DFT results

| Compound | Symmetry | Case | experiment | Theory | Remark | Specific surface energy [J m-2] |
|---|---|---|---|---|---|---|
| In3Al2GaP3As3 | Cm | (010) surface, 18.4 Å film | - | revPBE | doubtful: it includes the strain energy of another functional's geometry | 0.6 |
| 3C-gallium monophosphide | - | (110) facet, film 3.8 angstroms in thickness | surface energy 1.9 J/m² (zinc-blende, (110) face) | PET-OMat-S (machine-learned potential) | - | 0.6 |
| trigonal MoGaSi | P3₂12, no. 153 | (0001) facet, film 6.6 angstroms in thickness | - | RPBE | doubtful: it includes the strain energy of another functional's geometry | 1.8 |
| orthorhombic Cs₃HF₂ | Immm, no. 71 | (001) facet, film 12.8 angstroms in thickness | - | SevenNet-l3i5 (machine-learned potential) | - | 0.2 |
| monoclinic LiAsSe₂ | C2/m, no. 12 | (110) facet, film 5.4 angstroms in thickness | - | r²SCAN | doubtful: it includes the strain energy of another functional's geometry | 0.1 |
| monoclinic Hf₅TiC₆ | C2/m, no. 12 | (100) facet, film 9.7 angstroms in thickness | - | PET-MAD-S 1.6 (machine-learned potential) | - | 3.7 |
| orthorhombic IrNiSi₂ | Pmc2₁, no. 26 | (010) facet, film 11.9 angstroms in thickness | - | r²SCAN | - | 2.9 |
| orthorhombic Ti₃MoCN | Imm2, no. 44 | (010) facet, film 8.4 angstroms in thickness | - | GGA-PBEsol | - | 2.2 |
| tetragonal TaW₂Mo₂ | I4/mmm, no. 139 | (110) facet, film 4.5 angstroms in thickness | - | GGA-PBE | - | 2.9 |
| cubic TiCoBi | F-43m, no. 216 | (110) facet, film 10.5 angstroms in thickness | - | GGA-PBEsol | - | 1.6 |
| tetragonal GeSc₂Te₄ | I-4m2, no. 119 | (100) facet, film 8.7 angstroms in thickness | - | LDA | - | 0.4 |
| B19 TiPt | Pmma | (100) surface, 4.6 Å film | - | WC | doubtful: it includes the strain energy of another functional's geometry | 2.0 |